r2SCAN+D3(BJ) predicts that a V5Sn(1 0 0) slab (space group Cmmm) (6.5 Å slab) has a N(E) within ~0.2 eV of E_F of 1.215 states/eV per atom.
HSE12s gives a TiIrPdCu(1 1 0) slab (space group F-43m) (6.4 Å slab) a N(E) within ~0.2 eV of E_F of 0.362 states/eV per atom.
DFT-r2SCAN gives a Ta5Mo2(0001) slab (space group R-3m) (19.5 Å slab) a N(E) within ~0.2 eV of E_F of 1.045 states/eV per atom.
PBEsol+SOC gives a Fe6Co(0001) slab (space group R-3m) (5.7 Å slab) a N(E) within ~0.2 eV of E_F of 1.074 states/eV per atom, a maximum site-projected spin moment of 2.849 Bohr magnetons and a largest magnitude of the atomic orbital moment μ_L of 0.077 Bohr magnetons.
mBEEF gives the (11-20) surface of BaAg2 (space group P6/mmm) (14.4 Å film) a N(E) within ~0.2 eV of E_F of 0.350 states/eV per atom.
DFT (LDA) gives InGaNSb (space group Pmn21) a N(E) within ~0.2 eV of E_F of 0.174 states/eV per atom.
TM predicts that a Ba2Pt4InSn(10-10) slab (space group P-3m1) (4.0 Å slab) has a N(E) within ~0.2 eV of E_F of 0.561 states/eV per atom.
DFT-PBEsol gives an InGeTe3(0 1 0) slab (space group P21/m) (10.6 Å slab) a N(E) within ~0.2 eV of E_F of 0.409 states/eV per atom.
DFT (LDA) gives a free-standing 2D crystal of Sn2Se3 (space group R-3m) (3L) a N(E) within ~0.2 eV of E_F of 0.417 states/eV per atom.
vdW-DF-cx predicts that a (110)-oriented slab of Y3Pt2Ni (around 12 Å thick, {110} surface in the parent cubic setting) has a N(E) within ~0.2 eV of E_F of 0.677 states/eV per atom.
DFT-PBEsol predicts that a Pd7BiTe2(1 0 0) slab (space group I4/mmm) (8.7 Å slab) has a N(E) within ~0.2 eV of E_F of 0.483 states/eV per atom.
DFT (LDA) predicts that RuNi4Al5 (space group C2/m) has a N(E) within ~0.2 eV of E_F of 0.481 states/eV per atom.